cubic Sr6SnO8 in Fm-3m, (100) facet by DFT (r2SCAN) → surface energy γ 0.61 J/m²
MgHgTe2 in R3m, (01-18) surface by r²SCAN+rVV10 → surface energy γ 0.36 J/m²
GeSi7 in P-43m, (111) surface by DFT (r2SCAN) (remark: may be polar) → surface energy γ 1.62 J/m²
orthorhombic Mg4TeSe3 in Pmn21, (100) facet by DFT (r2SCAN) → surface energy γ 0.46 J/m²